Calculated properties

When Ag₁₄Cd₆GdInSe₁₄Sn₆Te₁₄ (C2, #5) is calculated with r2SCAN+rVV10, the formation energy is -0.35 eV/atom. We ran r2SCAN on Ag₈Al₇LaO₁₆ (R3̄m, #166) and found that its volume is 12.0 Å³/atom. We ran HSE06 on Bi₂O₄Si (Ccce, #68) and found that its theoretical least direct gap is 2.66 eV and its theoretical band gap with spin-orbit coupling is 2.08 eV. When a (1 1 2)-oriented surface of Ca₂Cu₂Ga (Immm, #71) is calculated with r2SCAN, the surface energy is 0.89 J/m2. We ran r2SCAN on W2SeS3 (Cmce) and found that its bulk modulus is 41 GPa. We ran r2SCAN on the (001) surface of LaPtN (P42/mmc) (remark: perhaps lowered by a distortion) and found that its surface energy is 0.92 J/m2. When Co₃NiSi₈ (I4/mmm, #139) is calculated with r2SCAN, the formation energy is -0.42 eV/atom. When Bi₂Hf₂LiRu (P4/mmm, #123) is calculated with r2SCAN, the formation energy is -0.38 eV/atom. We ran HSE06+D3 on FO₈PW₂ (C2, #5) and found that its theoretical band gap is 2.82 eV. We ran r2SCAN+rVV10 on Cd₃₀Se₃₂Ti (P4̄3m, #215) and found that its volume is 28.3 Å³/atom. When tantalum oxide phosphate (P2₁2₁2₁, #19) is calculated with r2SCAN, the net magnetic moment is 0.00 μB/atom. When Ca₈Fe₂Mg₅O₄₈Si₁₆ (C2, #5) is calculated with r2SCAN+U, the largest atomic moment is 4.02 μB, the magnetisation is 0.00 T and the lead of parallel spins over the best other order is -3 meV per magnetic atom. When a neutral O vacancy in AgAlO2 (P63/mmc) is calculated with PBEsol, the change of the net moment by a vacancy is 0.00 μB. When a neutral tungsten monovacancy in beryllium tungstate (Pm3̄n, #223) (in the tungsten-rich limit) is calculated with r2SCAN, the formation energy is 13.64 eV. When the (20-21) surface of Dy3(SeO3)4F (P63mc) is calculated with r2SCAN (remark: may be polar), the surface energy is 0.70 J/m2. We ran HSE06 on BeSe₂Zn (Pna2₁, #33) and found that its theoretical band gap is 3.61 eV. When a (1 0 1)-oriented surface of Na₃NbS₄ (P4̄2₁c, #114) is calculated with r2SCAN+rVV10, the surface energy is 0.33 J/m2. We ran r2SCANh on IrLaO₃₂Sr₁₅Ti₇ (Pm, #6) and found that its formation energy is -3.26 eV/atom. When Ba₂Nb₂O₁₀TaTl (Cmcm, #63) is calculated with r2SCAN, the elongation of the equilibrium shape is 1.13, the share of the equilibrium shape on its main form of face is 74 % and the mean surface energy of the equilibrium shape is 0.30 J/m². We ran r2SCAN on a (0001)-oriented surface of Ba₄InO₁₂Ta₂Tl (R3̄, #148) (remark: may be polar) and found that its surface energy is 1.39 J/m2. We ran r2SCAN on a (101̄1)-oriented surface of NaO₆SbSr₃ (R3̄c, #167) (remark: may be polar) and found that its surface energy is 1.25 J/m2. We ran PBEsol on the (10-11) surface of Ta6CN2 (P-31m) and found that its surface energy is 3.17 J/m2. We ran r2SCAN on a (2 3 0)-oriented surface of Mg₂N₄SiSn (Pc, #7) (remark: may be polar) and found that its surface energy is 2.07 J/m2. We ran HSE06 on MgO₂Zn (Fd3̄m, #227) and found that its volume is 9.5 Å³/atom. When Y2CrO6 (C2/c) is calculated with r2SCAN, the formation energy is -3.01 eV/atom. We ran r2SCAN on the (210) surface of InHf4S8 (F-43m) and found that its surface energy is 0.48 J/m2. We ran r2SCAN on Al₂CaLaSi₂ (P6̄m2, #187) and found that its net magnetic moment is 0.00 μB/atom. When a (1 0 1)-oriented surface of melilite-type Ca₂Ge₂O₇Zn is calculated with r2SCAN, the ionization energy is 6.17 eV. We ran r2SCANh on Ge₅₃Ti (F4̄3m, #216) and found that its net magnetic moment is 0.00 μB/atom. We ran r2SCAN+rVV10 on K₂Mo₆S₃Se₃ (P6̄, #174) and found that its formation energy is -0.88 eV/atom. When HfRu₈Si₇ (Pm3̄m, #221) is calculated with revTPSS, the net magnetic moment is 0.00 μB/atom. We ran r2SCAN on the (11-20) surface of Zr2Nb2Mn3Fe3Si2 (P-6m2) and found that its surface energy is 2.16 J/m2.